Q: What does transition-state theory on r²SCAN+rVV10 give for a single Ru atom adsorbed on Cu(110) at a biaxial strain of −3% (remark: not checked against measurements; the adatom is metastable, as it's lower once it enters or rearranges the surface; the prefactor is assumed, and may be tenfold off)?
A: The exchange frequency per pathway with a surface atom at 25 °C is 2.1e+08 s⁻¹, the exchange frequency per pathway with a surface atom at 100 °C is 1.4e+09 s⁻¹, the exchange frequency per pathway with a surface atom at 250 °C is 1.2e+10 s⁻¹ and the exchange frequency per pathway with a surface atom at 400 °C is 4.1e+10 s⁻¹.